Q: What does ωB97M-V//r2SCAN+rVV10 give for the reaction O-Zr(NMe2)3* + H → O-Zr(NMe2)2* + HNMe2 (ligand's removal by a hydrogen atom; following O-H* + Zr(NMe2)4 → O-Zr(NMe2)3* + HNMe2; the grafted Zr is bonded to one O and one OH of the surface) on SiO2(101) surface (α-cristobalite) bearing 4.9 OH/nm² as single silanols (1.63 nm² simulation cell) (remark: not checked against measurements; an electron probably moves on adsorption; the surface has already gained unpaired spins)?
A: The adsorption energy before reaction (negative if bound) is -0.28 eV.

Q: What does r2SCAN+rVV10 give for the reaction GeH3Cl(g) → GeH3* + Cl* (dissociative adsorption) at the two atoms of one dimer (bare Si and bare Si) on otherwise Cl-terminated Si(001)-(2×1) (computational cell spanning 2.36 nm^2) (remark: not checked against measurements)?
A: The adsorption energy before reaction (negative if bound) is -0.89 eV and the reaction energy (from the separated reactants to the product) is -2.84 eV.

Task: estimate the HSE06-D3(BJ)//r2SCAN+rVV10 result for the reaction SiMe3(NMe2) → SiMe3* + NMe2* (dissociative adsorption) on bare InAs(110) (1.57 nm² cell) (remark: not checked against measurements).
Answer: adsorption energy before reaction (negative if bound) -1.23 eV and reaction energy (from the separated reactants to the product) -0.59 eV

Q: What does rev-vdW-DF2//r2SCAN+rVV10 give for the etch step *HfCl2 + HCl(g) → *HfCl2-Cl + H (on 1 O) (HCl splitting its H-Cl bond) on chlorinated monoclinic HfO2(-111) holding 2.3 terminal Cl atoms and 6.9 bridging Cl atoms per nm² (at a site where one Hf atom starts bonded to O at 1.98, O at 2.03, O at 2.06, O at 2.17, O at 2.31, Cl at 2.42, Cl at 2.73 Å, 1.31 nm² cell) (remark: not checked against measurements; includes the strain of a crowded layer)?
A: The adsorption energy before reaction (negative if bound) is -0.26 eV and the reaction energy (from the separated reactants to the product) is 1.85 eV.

Task: estimate the r2SCAN+rVV10 result for the reaction O-H* + MgCp2 → O-Mg(C5H5)* + CpH (first ligand exchange) on α-Al2O3(0001), hydroxylated, 15.3 bridging OH groups/nm² (1.37 nm² simulation cell) (remark: not checked against measurements).
Answer: adsorption energy before reaction (negative if bound) -1.12 eV, reaction energy (from the separated reactants to the separated products) -0.28 eV, reaction energy (from the separated reactants to the separated products, at the best site found) -1.28 eV, reaction energy (from the separated reactants to the adsorbed products, before desorption) -0.91 eV and desorption energy of the gaseous product 0.63 eV

Q: What does HSE06-D3(BJ)//r2SCAN+rVV10 with a ωB97M-V cluster correction give for the reaction SiH4(g) → SiH3* + H* (dissociative adsorption) at two bonded surface atoms (bare Ge and bare Ge) on Si(110) surface with all other surface sites capped by H (1.25 nm² simulation cell) (remark: not checked against measurements)?
A: The adsorption energy before reaction (negative if bound) is -0.38 eV and the reaction energy (from the separated reactants to the product) is -1.80 eV.

Task: estimate the HSE06-D3(BJ)//r2SCAN+rVV10 with a ωB97M-V cluster correction result for the reaction GeH3C4H9(g) → GeH2C4H9* + H* (dissociative adsorption) at two bonded surface atoms (bare Ge and bare Ge) on Ge(110) surface with all other surface sites capped by H (1.36 nm² simulation cell) (remark: not checked against measurements).
Answer: adsorption energy before reaction (negative if bound) -0.69 eV and reaction energy (from the separated reactants to the product) -2.05 eV

Task: estimate the RPBE//r2SCAN+rVV10 result for the reaction Ga(CH3)3(g) + H* → Ga(CH3)2* + CH4(g) (exchange with a surface group; the molecule's C atom bonds to the surface group's H atom, and the rest of the molecule stays on the surface) at a surface N atom on H-covered AlN(000-1) (H on three top atoms in four, 1.00 nm² cell) (remark: not checked against measurements).
Answer: adsorption energy before reaction (negative if bound) -0.39 eV, reaction energy (from the separated reactants to the separated products) -0.29 eV and reaction energy (from the separated reactants to the adsorbed products, before desorption) 0.02 eV

Task: estimate the HSE06-D3(BJ)//r2SCAN+rVV10 result for the reaction PH3(g) → PH2* + H* (dissociative adsorption; PH2 goes to the Si atom and H to the C atom) at an atom of a step's edge and the lower terrace's nearest (bare Si and bare C) on 4H-SiC(000-1) with bilayer-height steps and H termination away from the reaction site (2.62 nm² simulation cell) (remark: not checked against measurements).
Answer: adsorption energy before reaction (negative if bound) -1.66 eV and reaction energy (from the separated reactants to the product) -3.99 eV

Q: What does r2SCAN+rVV10 give for the reaction N-H* + WF6 → N-WF5* + HF (first ligand exchange) on β-Si3N4(0001) substrate with reactive-site densities of 6.0 NH2/nm² and 6.0 NH/nm² (1.50 nm² simulation cell) (remark: not checked against measurements; other bonds change too)?
A: The adsorption energy before reaction (negative if bound) is -1.08 eV, the reaction energy (from the separated reactants to the separated products) is -0.61 eV, the reaction energy (from the separated reactants to the adsorbed products, before desorption) is -0.71 eV and the desorption energy of the gaseous product is 0.10 eV.

Task: estimate the r2SCAN+rVV10 result for the ligand transfer F* + SiCl2(CH3)2 → Cl* + SiFCl(CH3)2, which hands Cl to a top Zn atom (originally bonded to 4 F and 1 O) on fluorinated (10-10) facet of wurtzite-phase ZnO carrying 11.9 F per square nanometre (in-plane supercell area: 1.34 nm2) (remark: not checked against measurements; the surface is metastable, as it has a lower form).
Answer: adsorption energy before reaction (negative if bound) -0.68 eV, reaction energy (from the separated reactants to the separated products) -1.01 eV, reaction energy (from the separated reactants to the adsorbed products, before desorption) -1.49 eV and desorption energy of the gaseous product 0.48 eV